First-principles data

infinite-layer SrCuO2 [P4/mmm, #123]
functional: optB88-vdW
average volume per atom: 13.4 Å³ per atom